Simulation summary

| Formula | Case | Functional | Remark | ¹¹⁵In nuclear quadrupole coupling constant (C_Q) [MHz] |
|---|---|---|---|---|
| amorphous InGaZnO4 (cooled at 270 K/ps) | In atom (bonded to 5 O; 3.35 Å from the defect) at an O vacancy holding one H (charge +1; as H on metal; the missing O was bonded to 2 In and 2 Zn; nearest metals In at 1.9 Å, In at 2.4 Å, Zn at 2.8 Å, Zn at 2.8 Å and Zn at 3.0 Å) | LAK on r2SCAN geometries | such values missed their lab check, which had only other elements; a learned potential made the glass | -254 |